crystal & space group & system & method & remark & result \\
\hline
Pd$_{2}$Si (palladium silicide) & P-62m & C trapped at a vacancy of Si, most stable of the nonequivalent Si vacancy sites, C neighboring 6 Pd & RPBE on rescaled r²SCAN geometries & not checked against measurements & interstitial C–vacancy binding energy without zero-point correction (positive = attractive) 0.37 eV; trapping energy of interstitial carbon at the vacancy (positive if trapping is favourable, including r2SCAN zero-point energy) 0.40 eV \\
SiH2I2 adsorbed on fluorinated anatase TiO2(101), with 5.2 terminal F and 5.2 bridging F per nm² & - & coverage 0.86 per nm², intact & rev-vdW-DF2//r²SCAN+rVV10 & not checked against measurements; at best metastable, as a reacted form is lower in r2SCAN+rVV10 & E$_{slab}$+ads − E$_{slab}$ − E$_{ads}$,free -0.34 eV \\
the aqueous oxidation of the Ge-Ge bond of Ge(GeH3)(OH)F-GeH3 (a cluster model of germanium) by H2O2 & - & 3 further explicit waters, etchant at 1 mol/L, multistep oxidation & ωB97M-V/SMD//B3LYP-D4 & this method missed its lab check & Gibbs free energy of association of the separated reactants into the reactant complex at 25 °C 19.2 kJ/mol; free energy of activation from the separated reactants to the first transition state at 25 °C (Ge–O bond formation with 2 hydrogen transfers) 67.5 kJ/mol; G$_{rel}$ of the intermediate (adduct, 25 °C, separated reactants as reference) 66.2 kJ/mol; relative free energy ΔG of transition state 2 (Ge–O formation with rupture of Ge–Ge and O–O) at 25 °C with the separated reactants taken as zero 119.1 kJ/mol; free energy of the product complex with respect to the isolated reactants at 25 °C -360.7 kJ/mol \\
ordered Hf$_{0.5}$Zr$_{0.5}$O$_{2}$ & Pc & N at an interstitial site, spin-polarized, total moment 1 μB at charge state 0 and 0 μB at charge state -1 & HSE06 & - & acceptor ionization energy (1-/0) 2.67 eV; (1-/0) defect level below the bottom of the conduction band 2.95 eV \\
perovskite-type SrTiO$_{3}$/BaZrO$_{3}$ superlattice with (111) interfaces & - & 2 cation planes alternating with 2, P1 cell under zero external stress & r²SCAN+rVV10 & not checked against measurements & average Zr–ligand bond length 2.080 angstrom; min. Zr bond length 2.063 angstrom; effective coordination number of Zr 6; greatest distance of any Zr atom from its ideal site 0.09 angstrom; greatest distance of any O atom from its ideal site 0.21 angstrom \\
a-In-Zn-O (cation ratio In:Zn = 1:2) & - & Zn atom (bonded to 4 O; 2.74 Å from the defect) at an O vacancy holding one H (charge +1; as H on metal; the missing O was bonded to 1 In and 3 Zn; nearest metals Zn at 1.7 Å, In at 1.9 Å, Zn at 2.2 Å, Zn at 2.7 Å and In at 3.3 Å) & r2SCAN & such values missed their lab check; a learned potential made the glass & QCC C_Q for Zn-67 25.6 MHz; EFG asymmetry parameter η 0.43 \\
reaction Al(N(CH$_{3}$)$_{2}$)2(EtCp)* → Al(N(CH$_{3}$)$_{2}$)2* + (EtCp)* on Al-terminated Ni$_{2}$Al$_{3}$(10-11) & - & - & r²SCAN+rVV10//rev-vdW-DF2 & this method puts whole depositions too far uphill; an adsorbate's ring lies on the surface, and has nearly left its metal & reaction energy for separately adsorbed reactants and products -0.40 eV \\
ordered Mg$_{0.125}$Zn$_{0.875}$Se & F-43m & Li at an interstitial site, alloy with an ordered atomic arrangement & DD-RSH-CAM + a hydrogenic model with r²SCAN's band mass & a lower state may be missing; this method missed its lab check & (0/1+) defect level above the top of the valence band 3.18 eV; donor ionization energy (0/1+) 0.02 eV \\